Calculated properties

At the r2SCAN level, Mg$_{2}$PtSi in P6$_{3}$/mmc shows a bulk elastic modulus of 108 GPa.